## YCoIn₄Ga (P4/mmm, #123)
r2SCAN results
CIE L*: 84
a*: -3
CIE b*: 1
chroma (C*ab): 3

## rocksalt neodymium monosulfide
r2SCAN results
CIE L*: 91
a*: -7
CIE b*: 40
chroma (C*ab): 40

## Sb₃O₂S₃ (I4/mmm, #139)
r2SCAN+rVV10 results
CIE L*: 71
a*: 2
CIE b*: 11
chroma (C*ab): 12

## HfNbCAs (P6₃mc, #186)
r2SCAN results
CIE L*: 74
a*: 3
CIE b*: 5
chroma (C*ab): 6

## LaMg₂Rh₂ (I4/mmm, #139)
r2SCAN results
CIE L*: 79
a*: 2
CIE b*: -2
chroma (C*ab): 3

## Ni₆Sb (R3̄m, #166)
r2SCAN results
CIE L*: 79
a*: 0.00
CIE b*: 3
chroma (C*ab): 3

## half-Heusler MgCuSb (F4̄3m, #216)
r2SCAN results
CIE L*: 74
a*: -1
CIE b*: -5
chroma (C*ab): 5

## CaLa2Bi9 (P4/mmm)
r2SCAN+rVV10 results
CIE L*: 86
a*: 2
CIE b*: 3
chroma (C*ab): 4

## Ba₂PtIn₂ (C2/m, #12)
r2SCAN results
CIE L*: 73
a*: 3
CIE b*: 4
chroma (C*ab): 5

## La₂Cu₃AuGa₄ (P4̄m2, #115)
r2SCAN results
CIE L*: 79
a*: 1
CIE b*: 6
chroma (C*ab): 6

## Ca₂PtGa₁₀ (I4/mmm, #139)
r2SCAN results
CIE L*: 81
a*: -2
CIE b*: -2
chroma (C*ab): 2

## MnNiRhZn (F4̄3m, #216)
r2SCAN results
CIE L*: 77
a*: 2
CIE b*: 6
chroma (C*ab): 7

## EuRh2P2 (I4/mmm)
r2SCAN results
CIE L*: 75
a*: 2
CIE b*: 3
chroma (C*ab): 3

## Pt₇AlSi₂ (I4/mmm, #139)
r2SCAN results
CIE L*: 81
a*: -1
CIE b*: 1
chroma (C*ab): 2

## BaSrPtAu (P3m1, #156)
r2SCAN results
CIE L*: 67
a*: 5
CIE b*: 17
chroma (C*ab): 18

## Sc5ZrIn4 (P4/mmm)
r2SCAN results
CIE L*: 75
a*: 1
CIE b*: -2
chroma (C*ab): 2